Ga2PAs (space group P3m1), neutral As vacancy, 36-atom cell / PBEsol / average displacement of first-nearest-neighbor atoms away from the defect site: -0.229 Å / maximum atomic displacement in the host lattice: 0.436 Å
Sr3Zn4Sb4 (space group C2/m), neutral Sr vacancy (17-fold site), 33-atom cell / PBEsol / average displacement of first-nearest-neighbor atoms away from the defect site: -0.070 Å / maximum atomic displacement in the host lattice: 0.361 Å
In5AlP6 (space group No. 1), neutral point defect V_In (site 2 of 5), supercell of 24 atoms / PBEsol / average displacement of first-nearest-neighbor atoms away from the defect site: -0.194 Å / maximum atomic displacement in the host lattice: 0.311 Å
ordered PbS0.8Se0.2 (space group No. 12), neutral point defect S_Pb (next to 4 S and 2 Se), supercell of 30 atoms / PBE / average displacement of first-nearest-neighbor atoms away from the defect site: 0.043 Å / maximum atomic displacement in the host lattice: 0.304 Å
ordered Ga1.5Al0.5O3 (space group No. 146), neutral point defect Al_Ga (site 3 of 3), supercell of 40 atoms / PBE / average displacement of first-nearest-neighbor atoms away from the defect site: -0.059 Å / maximum atomic displacement in the host lattice: 0.075 Å
HfTi3O8 (space group Pm), neutral O vacancy (site 5 of 8), 24-atom cell / PBEsol / average displacement of first-nearest-neighbor atoms away from the defect site: -0.041 Å / maximum atomic displacement in the host lattice: 0.334 Å
zinc-blende aluminum monophosphide, neutral point defect V_P, supercell of 54 atoms / r2SCAN / average displacement of first-nearest-neighbor atoms away from the defect site: -0.136 Å / maximum atomic displacement in the host lattice: 0.136 Å
BiSb7 (space group No. 160), neutral point defect Bi_Sb (site 3 of 3), supercell of 32 atoms / r2SCAN / average displacement of first-nearest-neighbor atoms away from the defect site: 0.035 Å / maximum atomic displacement in the host lattice: 0.055 Å
WMoS2Se2 (space group No. 156), neutral point defect S_Mo, supercell of 24 atoms / PBE+D3(BJ) / average displacement of first-nearest-neighbor atoms away from the defect site: 0.084 Å / maximum atomic displacement in the host lattice: 0.133 Å
disilver sulfide (space group No. 63), neutral point defect Ag_S, 24-atom simulation cell, -1% equibiaxial strain parallel to (001) / PBEsol / average displacement of first-nearest-neighbor atoms away from the defect site: 0.022 Å / maximum atomic displacement in the host lattice: 1.046 Å
ordered Mg0.375Zn0.625O (space group No. 6), neutral point defect Mg_Zn (site 2 of 5), supercell of 32 atoms / PBE / average displacement of first-nearest-neighbor atoms away from the defect site: -0.020 Å / maximum atomic displacement in the host lattice: 0.031 Å
anti-CdI2-type ditantalum carbide, neutral point defect V_C, 27-atom simulation cell, -1.5% equibiaxial strain parallel to (0001) / PBEsol / average displacement of first-nearest-neighbor atoms away from the defect site: 0.026 Å / maximum atomic displacement in the host lattice: 0.034 Å
In3AsSb2 (space group No. 156), neutral point defect V_Sb (site 2 of 2), supercell of 24 atoms / PBEsol / average displacement of first-nearest-neighbor atoms away from the defect site: -0.287 Å / maximum atomic displacement in the host lattice: 1.008 Å
SiC (space group P63/mmc), neutral Si vacancy, 48-atom cell / PBE / average displacement of first-nearest-neighbor atoms away from the defect site: 0.096 Å / maximum atomic displacement in the host lattice: 0.540 Å
monoclinic lanthanum orthotantalate, neutral point defect V_Ta, supercell of 24 atoms / PBE / average displacement of first-nearest-neighbor atoms away from the defect site: -0.175 Å / maximum atomic displacement in the host lattice: 1.371 Å
ordered SnS1.25Se0.75 (space group No. 156), neutral point defect V_S (site 1 of 5), supercell of 36 atoms / PBE+D3(BJ) / average displacement of first-nearest-neighbor atoms away from the defect site: 0.082 Å / maximum atomic displacement in the host lattice: 0.646 Å
CdHgSSe (space group No. 156), neutral point defect V_Cd, supercell of 36 atoms / LDA / average displacement of first-nearest-neighbor atoms away from the defect site: -0.172 Å / maximum atomic displacement in the host lattice: 0.329 Å
PtMoSe3Te (space group No. 156), neutral point defect V_Mo, supercell of 24 atoms / rev-vdW-DF2 / average displacement of first-nearest-neighbor atoms away from the defect site: -0.046 Å / maximum atomic displacement in the host lattice: 0.146 Å
ordered Cd0.5Hg0.5Se (space group No. 156), neutral point defect V_Se (next to 3 Cd and 1 Hg), supercell of 36 atoms / PBE / average displacement of first-nearest-neighbor atoms away from the defect site: -0.174 Å / maximum atomic displacement in the host lattice: 1.972 Å
Al4HfZrC5 (space group No. 160), neutral point defect V_Al (site 4 of 4), supercell of 33 atoms / PBE / average displacement of first-nearest-neighbor atoms away from the defect site: 0.141 Å / maximum atomic displacement in the host lattice: 0.147 Å
LiYNCl (space group No. 160), neutral point defect V_N, supercell of 28 atoms / PBE / average displacement of first-nearest-neighbor atoms away from the defect site: 0.162 Å / maximum atomic displacement in the host lattice: 0.293 Å
RuCuAl4 (space group No. 166), neutral point defect V_Ru, supercell of 24 atoms / PBEsol / average displacement of first-nearest-neighbor atoms away from the defect site: 0.012 Å / maximum atomic displacement in the host lattice: 0.028 Å
MgCd2STe2 (space group No. 119), neutral point defect V_Cd, supercell of 30 atoms / PBE / average displacement of first-nearest-neighbor atoms away from the defect site: -0.327 Å / maximum atomic displacement in the host lattice: 0.832 Å
ordered W0.75Mo0.25S2 (space group No. 44), neutral point defect V_S (site 2 of 4), supercell of 24 atoms / PBE+D3(BJ) / average displacement of first-nearest-neighbor atoms away from the defect site: -0.043 Å / maximum atomic displacement in the host lattice: 0.052 Å
Mo4S6TeSe (space group No. 8), neutral point defect S_Mo (site 4 of 4), supercell of 24 atoms / r2SCAN+D3(BJ) / average displacement of first-nearest-neighbor atoms away from the defect site: 0.109 Å / maximum atomic displacement in the host lattice: 0.364 Å
LaYAl6 (space group P-6m2), neutral Al vacancy (site 1 of 2), 48-atom cell / r2SCAN / average displacement of first-nearest-neighbor atoms away from the defect site: -0.013 Å / maximum atomic displacement in the host lattice: 0.115 Å
ordered Zr0.75Hf0.25O2 (space group No. 115), neutral point defect Zr_Hf, supercell of 48 atoms / PBEsol / average displacement of first-nearest-neighbor atoms away from the defect site: 0.019 Å / maximum atomic displacement in the host lattice: 0.019 Å
MoSi4C5 (space group No. 156), neutral point defect V_Si (site 4 of 4), supercell of 40 atoms / PBEsol / average displacement of first-nearest-neighbor atoms away from the defect site: 0.187 Å / maximum atomic displacement in the host lattice: 0.240 Å
lithium orthogermanate (space group No. 63), neutral point defect V_Li (site 1 of 2), supercell of 36 atoms / PBEsol / average displacement of first-nearest-neighbor atoms away from the defect site: 0.100 Å / maximum atomic displacement in the host lattice: 1.181 Å
NbWS3Se (space group No. 156), neutral point defect V_S (site 3 of 3), supercell of 24 atoms / rev-vdW-DF2 / average displacement of first-nearest-neighbor atoms away from the defect site: -0.041 Å / maximum atomic displacement in the host lattice: 0.045 Å
Pt5Au3 (space group No. 139), neutral point defect Pt_Au (next to 4 Au and 8 Pt), supercell of 32 atoms / PBE / average displacement of first-nearest-neighbor atoms away from the defect site: -0.017 Å / maximum atomic displacement in the host lattice: 0.029 Å
ordered MoS0.25Se1.75 (space group No. 8), neutral point defect V_Mo (site 3 of 4), supercell of 24 atoms / PBE+D3(BJ) / average displacement of first-nearest-neighbor atoms away from the defect site: -0.017 Å / maximum atomic displacement in the host lattice: 0.510 Å